| Formula | Symmetry | Case | experiment | Functional | Remark | Result |
|---|---|---|---|---|---|---|
| dipotassium monoxide | Fd-3m, no. 227 | - | - | HSE06 | - | calculated Eg 1.13 eV |
| Ca6MgNiSn | Immm | - | - | r2SCAN | - | crystallographic density Dx 2.64 g/cm³; energy relative to competing phases 87 meV atom⁻¹; cohesive energy (E_coh) 2.67 eV/atom; Fermi-level density of states 0.59 per eV per atom |
| perovskite CaMoO3 | - | double counting: following, kelvin: 600 | - | PBEsol+DMFT at 600 K, paramagnetic | - | energy gap from paramagnetic DMFT 0.0 eV; DMFT mass enhancement 3.0; DMFT electronic specific heat coefficient per formula unit 30.5 mJ/(mol K²); maximum persistent local magnetic moment along one axis in the paramagnetic state (DMFT) 1.6 Bohr magnetons; maximum root-mean-square z component of the instantaneous local moment in DMFT 2.17 Bohr magnetons |
| Li4SmTl3 | Ima2 | - | - | r2SCAN | 4f moments left out | net magnetization 0.00 μB per atom |
| lanthanum oxide bromide | P4/nmm, no. 129 | - | density = 6.11 g/cm³ (PbFCl type, X-ray density from lattice constants, X-ray diffraction) | r2SCAN | - | crystallographic density Dx 5.95 g/cm³; energy relative to competing phases -161 meV atom⁻¹; cohesive energy (E_coh) 6.00 eV/atom |
| BeH5Li3 | Fm-3m, no. 225 | - | - | PBEsol, harmonic | - | softest optical mode frequency at q = 0 in GGA-PBEsol (negative if unstable) -92 cm⁻¹; PBEsol maximum zone-center phonon frequency without the nonanalytic term 1790 cm⁻¹; min ωph(q) over cell-doubling q (PBEsol, < 0 if imaginary) 86 cm⁻¹; most negative imaginary-mode wavenumber calculated with the PBEsol functional (0 if none) -92 cm⁻¹; maximum lattice vibrational frequency at the PBEsol level 1833 cm⁻¹ |
| F7Fe2Mg | P-1, no. 2 | - | - | r²SCAN+U | - | net magnetization 0.40 μB per atom |
| CoNi3Sc2Sn2 | Pn-3m, no. 224 | - | - | PBEsol | - | net magnetization 0.00 μB per atom |
| ZrTi5Al3 | P-6m2 | - | - | PBEsol | - | mean atomic volume 16.8 Å3/atom |
| CdCl6Cs2Tc | Fm-3m, no. 225 | - | - | r2SCAN | - | net magnetization 0.00 μB per atom |
| diterbium trioxide | P6_3/mmc, no. 194 | - | Tb2O3 (Ia-3): band gap = 3.8 eV | r2SCAN | 4f levels left out | calculated minimum direct energy gap 5.00 eV |
| Cs3Cu8Se6 | C2/m, no. 12 | - | - | r²SCAN+rVV10 | - | formation energy per atom -0.57 eV/atom |